Computed values

With PBE+D3(BJ), we obtain for WMo2NbSe8 (P-6m2, No. 187) a ρ of 7.593 g/cm³, a mean NN distance of 2.544 angstrom, a unit-cell edge length a of 3.312 angstrom, a cell length c of 25.34 angstrom and an average nearest-neighbor distance at the 6-coordinate Nb site of 2.572 angstrom.
Calculations on NbMoSe4 (P-6m2, No. 187) with rev-vdW-DF2 yield a ρ of 6.583 g/cm³, a mean NN distance of 2.573 angstrom, a unit-cell edge length a of 3.376 angstrom, a cell length c of 12.90 angstrom and an average nearest-neighbor distance at the 6-coordinate Nb site of 2.592 angstrom.
Calculations on W2S3Te (P3m1) with PBE+D3(BJ) yield a ρ of 8.659 g/cm³, a mean NN distance of 2.466 angstrom, a unit-cell edge length a of 3.234 angstrom, a cell length c of 12.52 angstrom and an average nearest-neighbor distance at the 6-coordinate W site of 2.491 angstrom.
With DFT (LDA), we obtain for ZrMoN2 (P-3m1, No. 164) a ρ of 8.466 g/cm³, a mean NN distance of 2.186 angstrom, a unit-cell edge length a of 2.910 angstrom and a cell length c of 5.757 angstrom.
Calculations on TiMo (Cmmm, No. 65) with DFT-PBE yield a ρ of 7.494 g/cm³, a mean NN distance of 2.674 angstrom, a unit-cell edge length a of 3.175 angstrom, a unit-cell edge length b of 4.665 angstrom, a cell length c of 4.303 angstrom and an average nearest-neighbor distance at the 8-coordinate Ti site of 2.748 angstrom.
Calculations on Cd3STe2 (I-4m2, No. 119) with DFT-PBE yield a ρ of 5.304 g/cm³, a mean NN distance of 2.735 angstrom, a unit-cell edge length a of 4.530 angstrom, a cell length c of 19.05 angstrom and an average nearest-neighbor distance at the 4-coordinate Cd site of 2.770 angstrom.
With DFT-PBE, we obtain for V2SiC (P4/mmm) a ρ of 5.000 g/cm³, a mean NN distance of 2.274 angstrom, a unit-cell edge length a of 3.215 angstrom, a cell length c of 4.561 angstrom and an average nearest-neighbor distance at the 6-coordinate V site of 2.276 angstrom.
Calculations on LaRhPb3 (I4mm, No. 107) with DFT-PBEsol yield a ρ of 10.66 g/cm³, a mean NN distance of 2.793 angstrom, a unit-cell edge length a of 4.914 angstrom, a cell length c of 11.14 angstrom and a d_avg (Pb site to first-shell neighbours) of 2.875 angstrom.
Calculations on lithium scandium oxide (LiScO2) (P-6m2, No. 187) with DFT-PBE yield a ρ of 2.997 g/cm³, a mean NN distance of 2.063 angstrom, a unit-cell edge length a of 3.607 angstrom, a cell length c of 4.126 angstrom and an average nearest-neighbor distance at the 4-coordinate Sc site of 2.073 angstrom.
With DFT-PBEsol, we obtain for Mg2Sn2STe3 (Pmmm, No. 47) a ρ of 5.466 g/cm³, a mean NN distance of 2.914 angstrom, a unit-cell edge length a of 4.181 angstrom, a unit-cell edge length b of 6.068 angstrom, a cell length c of 8.392 angstrom and an average nearest-neighbor distance at the 6-coordinate Mg site of 2.986 angstrom.
Calculations on HfCrN2 (P-6, No. 174) with DFT-PBE yield a ρ of 9.765 g/cm³, a mean NN distance of 1.980 angstrom, a unit-cell edge length a of 5.145 angstrom, a cell length c of 5.752 angstrom and a d_avg (Cr site to first-shell neighbours) of 2.013 angstrom.
When unstrained CdS (wurtzite, zincblende) is measured, the density is 4.82 g/cm³ (300 K). With DFT-PBEsol, we obtain for NaCl-type cadmium monosulfide (+3% biaxial strain parallel to (001)) a ρ of 5.847 g/cm³, a mean NN distance of 2.647 angstrom, a smallest first-neighbour distance of cadmium of 2.647 angstrom, a largest Cd–ligand distance in the first coordination shell of 2.784 angstrom and a strain along the (001) plane normal of -2.061 %.